r²SCAN gives a Zn atom (bonded to 4 O at 1.91 to 2.08 Å) in amorphous Ga-Zn-O with Ga:Zn = 1:1 (defect-free, melt-quenched sample 1) (remark: such values missed their lab check; a learned potential made the glass) a QCC C_Q for Zn-67 of -25.2 MHz and an electric field gradient asymmetry parameter of 0.45.
HSE06 on r2SCAN geometries predicts that a Zn atom (bonded to 4 O at 1.89 to 2.17 Å) in amorphous InGaZnO_x (In/Ga/Zn molar ratio 3/1/1) (defect-free, melt-quenched sample 3) (remark: such values missed their lab check; a learned potential made the glass) has a QCC C_Q for Zn-67 of 32.8 MHz.
LAK on r2SCAN geometries predicts that a Zn atom (bonded to 4 O; 3.82 Å from the defect) at an O vacancy (charge +2; the missing O was bonded to 1 In and 3 Zn; nearest metals Zn at 1.8 Å, Zn at 2.7 Å, In at 3.1 Å, Zn at 3.5 Å and Ga at 3.6 Å) in amorphous InGaZnO_x (In/Ga/Zn molar ratio 2/1/2) (remark: such values missed their lab check; a learned potential made the glass; includes a lasting rearrangement of the glass) has a QCC C_Q for Zn-67 of 19.9 MHz.
r²SCAN gives a Zn atom (bonded to 4 O; 3.73 Å from the defect) at an O vacancy (charge 0; the missing O was bonded to 2 In and 1 Ga; nearest metals In at 2.4 Å, In at 2.5 Å, Ga at 3.1 Å, Ga at 3.4 Å and In at 3.5 Å) in low-density amorphous structure of InGaZnO4 at 5.24 grams per cubic centimetre (remark: such values missed their lab check; a learned potential made the glass) a QCC C_Q for Zn-67 of 29.6 MHz and an electric field gradient asymmetry parameter of 0.35.
HSE06 on r2SCAN geometries gives a Zn atom (bonded to 4 O; to 5 O without the defect; 2.01 Å from the defect) at an O vacancy holding one H (charge -1; as H on metal; the missing O was bonded to 1 Ga and 3 Zn; nearest metals Ga at 1.7 Å, Zn at 2.0 Å, Zn at 2.7 Å, Zn at 3.1 Å and Zn at 3.2 Å) in amorphous In-Ga-Zn oxide (In:Ga:Zn = 1:3:6) (remark: such values missed their lab check; a learned potential made the glass; it may ionize in a larger cell; metals trap two of the electrons, and in HSE06 such forms are almost never as stable as charge +1; the sign means little, as η is near 1) a QCC C_Q for Zn-67 of -32.9 MHz.
r²SCAN gives a Zn atom (bonded to 4 O at 1.91 to 2.07 Å) in amorphous InGaZnO_x (In/Ga/Zn molar ratio 2/2/1) (defect-free, melt-quenched sample 8) (remark: such values missed their lab check; a learned potential made the glass) a QCC C_Q for Zn-67 of 19.6 MHz and an electric field gradient asymmetry parameter of 0.62.
r²SCAN gives a Zn atom (bonded to 5 O; to 4 O without the defect; 2.51 Å from the defect) at interstitial H (charge +1; as a hydroxyl; nearest metals In at 2.5 Å, Zn at 2.5 Å, Zn at 2.5 Å, Ga at 2.9 Å and In at 3.2 Å) in amorphous InGaZnO_x (In/Ga/Zn molar ratio 1/1/2) (remark: such values missed their lab check; a learned potential made the glass) a QCC C_Q for Zn-67 of -19.4 MHz and an electric field gradient asymmetry parameter of 0.89.
r2SCAN with semicore states gives a Zn atom (bonded to 4 O at 1.92 to 2.01 Å) in amorphous InGaZnO_x (In/Ga/Zn molar ratio 2/1/1) (defect-free, melt-quenched sample 3) (remark: such values missed their lab check; a learned potential made the glass) a QCC C_Q for Zn-67 of 26.7 MHz.
r²SCAN predicts that a Zn atom (bonded to 5 O; 2.85 Å from the defect) at interstitial H (charge -1; as H on metal; nearest metals Zn at 1.8 Å, In at 1.8 Å, Ga at 2.6 Å, Zn at 2.9 Å and Zn at 3.0 Å) in amorphous InGaZnO_x (In/Ga/Zn molar ratio 1/3/2) (remark: such values missed their lab check; a learned potential made the glass; usually not the lowest form at this charge) has a QCC C_Q for Zn-67 of -20.5 MHz and an electric field gradient asymmetry parameter of 0.26.
LAK on r2SCAN geometries gives a Zn atom (bonded to 4 O at 1.90 to 2.04 Å) (the lower in coupling of 2 such) in amorphous In-Zn-O with In:Zn = 1:3 (defect-free, melt-quenched sample 2) (remark: such values missed their lab check; a learned potential made the glass) a QCC C_Q for Zn-67 of 18.5 MHz.
r²SCAN predicts that a Zn atom (bonded to 4 O; 3.97 Å from the defect) (the lower in coupling of 2 such) at an O vacancy holding one H (charge -1; as H on metal; the missing O was bonded to 2 Ga and 1 Zn; nearest metals Ga at 1.6 Å, Ga at 1.7 Å, Zn at 2.1 Å, Zn at 2.6 Å and Zn at 3.5 Å) in amorphous Ga-Zn-O with Ga:Zn = 1:2 (remark: such values missed their lab check; a learned potential made the glass; metals trap two of the electrons, and in HSE06 such forms are almost never as stable as charge +1) has a QCC C_Q for Zn-67 of 23.4 MHz and an electric field gradient asymmetry parameter of 0.87.
HSE06 on r2SCAN geometries predicts that a Zn atom (bonded to 4 O; 2.41 Å from the defect) at interstitial H (charge -1; as a hydroxyl; nearest metals Ga at 2.4 Å, Zn at 2.4 Å, Ga at 2.7 Å, Ga at 2.9 Å and Ga at 2.9 Å) in amorphous Ga-Zn-O with Ga:Zn = 2:1 (remark: such values missed their lab check; a learned potential made the glass; metals trap two of the electrons, and in HSE06 such forms are almost never as stable as charge +1; includes a lasting rearrangement of the glass) has a QCC C_Q for Zn-67 of 18.1 MHz.